DFT results

Ti3TaSn2(10-10) surface in P-3m1, #164, d_slab = 16.1 Å; rVV10; calculated band gap: 0.00 eV
Cd9SnSe8 in R3m, far pair; PBE0-1/3 (remark: doubtful: it includes the strain energy of another functional's geometry); defect–defect interaction energy (negative if attractive): -0.330 eV
TiNb5Ge3 in R3, #146; DFT (PBEsol); ΔEf: -0.06 eV atom⁻¹
NiCu2Al(11-20) surface in R3m, #160, d_slab = 3.9 Å; PET-OMat-S (machine-learned potential); surface energy σ: 1.62 J/m^2
PtAg2Cu3 in Pmmm, Cd substituting for Ag, 1 in 12; DFT (PBEsol); density of states N(E) averaged over approximately EF ± 0.4 eV: 0.338 states/eV per atom
Mg3PdAl3Sn2 in P-62m, #189; MACE-MPA-0 (machine-learned potential); V/N: 20.5 Å³/atom
Ag3CuIn4Te8 in P-4, #81, Tl(In) center (site 2 of 3), 1 of 8 replaced; MACE-MPA-0 (machine-learned potential); energy of substitution: 0.61 eV
Cs2MgPb in Cmcm, neutral Cs vacancy, 32-atom cell; DFT (PBEsol); total spin moment ms of the cell: 0.996 Bohr magnetons; maximum local spin moment: 0.050 Bohr magnetons
Pd3Au2Al in C2/m, neutral Au vacancy (site 3 of 3), 36-atom cell, from the pure elements; MS-B86bl (remark: doubtful: it includes the strain energy of another functional's geometry); defect formation energy: 1.29 eV
SrPbHf2O6 in Imm2, #44, neutral Va(O) center (site 1 of 3), 30 atoms per supercell, pure elements as reference; r2SCAN meta-GGA; defect formation energy: 6.41 eV
HfFePd6 in P4/mmm, #123, neutral Pd(Hf) center, 32-atom host supercell; DFT (PBEsol); mean outward relaxation of the nearest neighbours around the defect: 0.007 angstrom; largest atomic shift in the host crystal: 0.011 angstrom
Ba2Ga3Si in P-6m2, #187, neutral Va(Ga) center (site 1 of 3), 24-atom host supercell; DFT-LDA; density of states N(E) averaged over approximately EF ± 0.4 eV: 0.560 states/eV per atom
Ir3Co in R-3m, (11-20) surface, 6.7 Å film; MACE-MPA-0 (machine-learned potential); surface energy σ: 2.69 J/m^2
BaSrMn2F12 in R-3m; r2SCAN meta-GGA; Hill-averaged shear modulus GH: 28.00 GPa; VRH Young's modulus: 73.09 GPa; C11: 97.59 GPa; C12: 47.21 GPa; C13: 34.46 GPa; C33: 138.0 GPa
Nb3Sb2Te5 in I-43m, S substituting for Te (4-fold site), 1 in 20; HSE06 hybrid DFT; calculated widest band gap in the vicinity of the Fermi level: 1.248 eV; calculated gap between the highest occupied and lowest unoccupied levels: 1.248 eV
MgCo3Al2, (110) film, about 8 Å thick; r2SCAN meta-GGA (remark: doubtful: the cells may be in different spin or electronic states, so their differences needn't come from the stated change); magnetization M: 0.38 μB/atom
In5AlP4Sb2 in Pmm2, #25, neutral P(In) center (next to 2 P and 2 Sb), 24-atom host supercell; r2SCAN meta-GGA; mean outward relaxation of the nearest neighbours around the defect: -0.048 angstrom; largest atomic shift in the host crystal: 0.252 angstrom
Cs3ReO4 in Imm2, #44, Cr(Re) center, 1 of 4 replaced; HSE06 hybrid DFT; calculated widest band gap in the vicinity of the Fermi level: 2.235 eV; calculated gap between the highest occupied and lowest unoccupied levels: 2.235 eV; total spin moment ms of the cell: 1 Bohr magnetons; maximum local spin moment: 0.829 Bohr magnetons
TaRu2Rh in P4/mmm, #123, neutral Ta(Rh) center, 32-atom host supercell; BEEF-vdW; density of states N(E) averaged over approximately EF ± 0.4 eV: 0.934 states/eV per atom
FeSeS(001) surface in P2_13, #198, d_slab = 13.8 Å; r2SCAN+rVV10; ionization potential: 5.20 eV
K2PdS2 in Cmc2_1, #36; r2SCAN meta-GGA; ΔEf: -1.08 eV atom⁻¹
MgCdZn2Te4 in P3m1, (11-20) surface, 4.4 Å film; r2SCAN meta-GGA; electron affinity χ: 2.91 eV
Ga4PAs2Sb in P-4m2, #115, neutral Va(Sb) center, 32 atoms per supercell, pure elements as reference; vdW-DF-C09 (remark: doubtful: it includes the strain energy of another functional's geometry); defect formation energy: 2.27 eV
Cs4CdHgTe4 in I222, #23; DFT (PBEsol); ΔEf: -0.85 eV atom⁻¹